DFT results

[ωB97X-D3(BJ)] vapor-phase conversion of VOCl3 and Al(C2H5)3 into VO(C2H5)Cl2 and Al(C2H5)2Cl by exchange of ligands: V–Cl bond distance (reacting bond, first reactant) = 2.12 Å, Mayer bond order (MBO) of the reactive V–Cl bond in the first reactant = 1.12, Hirshfeld atomic charge on vanadium in reactant 1 = 0.45 e, d(Al–C) of the reacting bond in the second reactant = 1.96 Å, MBO of the reacting Al–C bond in reactant 2 = 1.03, Hirshfeld charge on Al in the second reactant = 0.57 e
[ωB97X-D3(BJ)] gaseous VCl3(OSiMe3)⁺, singlet, cation of: trichloro(trimethylsiloxo)vanadium: centre-to-ligand V–Cl distance = 2.074 Å, V–O separation = 1.610 Å, angle subtended at V by two Cl atoms = 110 deg, smallest Cl–V–O bond angle = 108 deg, largest chlorine–vanadium–oxygen bond angle = 109 deg